PBEsol predicts that ErPtSb (F-43m) has a density of states within about 0.4 eV of the Fermi level of 1.818 states/eV per atom, a spin polarisation near the Fermi level of -83.41 % and a largest spin moment on one atom of 2.639 μB.
r2SCAN predicts that SrIn2SnO6 (R-3) has an elastic constant C33 of 119.7 GPa, an elastic constant C44 of 31.47 GPa, a Poisson's ratio (Hill average) of 0.277, a longitudinal speed of sound in a polycrystal of 5.397 km/s, a transverse speed of sound in a polycrystal of 2.997 km/s and an elastic Debye temperature of 397.3 K.
HSE06 gives the Zr-Pt-Ga compound Zr4PtGa (I422, tetragonal) a computed band gap of 0.0 eV.
PET-MAD-S 1.6 (machine-learned potential) gives ordered Zn0.2Hg0.8S0.4Se0.6 (Imm2, orthorhombic) a volume of 27 Å³ per atom.